| crystal | symmetry | method | shear modulus [GPa] | Young's modulus [GPa] |
|---|---|---|---|---|
| hexagonal NbReSi | P$\bar{6}$2m | r2SCAN | 134 | 343 |
| tetragonal Ba$_2$Sr$_2$ZnSc$_2$HfO$_8$Te$_2$ | I$\bar{4}$m2 | r2SCAN | 58 | 144 |
| Sc3HfSn8 | C222 | r2SCAN | 42 | 107 |
| tetragonal LiNd$_2$I$_3$ | I4/mmm | r2SCAN | 12 | 31 |